Computed values

face-centered cubic Ru, substitutional cobalt impurity (Co_{Ru}), 1 in 27
functional: DFT (PBEsol)
substitutional energy: 0.26 eV

VS2 (No. 194)
functional: DFT (LDA)
magnetization M: 0.00 μB per atom

TaNb3V2C6 (No. 12), neutral interstitial carbon (C_{i}), 36-atom cell
functional: DFT (PBEsol)
largest host-atom relaxation distance: 0.522 Å

Mo6PtAl (No. 200), neutral vacant platinum site (Va_{Pt}), 32-atom cell, from the pure elements
functional: DFT (PBEsol)
defect formation energy: 4.43 eV

(1 0 1) L10 NiFe surface, 4.1 Å film
functional: EAM (force field)
surface formation energy: 1.75 J m-2

YAlO3 (No. 167)
functional: DFT (PBEsol)
theoretical bandgap: 5.09 eV

(11-20) RbCd4As3 surface (No. 166), 6.7 Å film
functional: DFT (PBE)
vacuum work function: 4.01 eV

CuTe, chlorine dopant on a tellurium site (Cl_{Te}) in a sheet, 6.25% Cl
functional: DFT (PBE)
average DOS within approximately ±0.4 eV of the Fermi level: 0.374 states/eV per atom

(10-11) rhombohedral GeSb2Te4 surface, 11.2 Å film
functional: DFT (PBE)
remark: doubtful
average DOS within approximately ±0.2 eV of the Fermi level: 0.392 states/eV per atom

Si7Ge (No. 215)
functional: GFN1-xTB (tight binding)
theoretical max. energy gap near E_F: 0.234 eV
theoretical HOMO-LUMO gap: 0.234 eV

(1 0 0) Ga3P2As surface (No. 119), 3.9 Å film
functional: DFT (PBE)
remark: doubtful: it includes the strain energy of another functional's geometry
surface formation energy: 0.56 J m-2

(0 1 0) TaW2 surface (No. 69), 4.6 Å film
functional: PET-OMat-S (machine-learned potential)
surface formation energy: 2.80 J m-2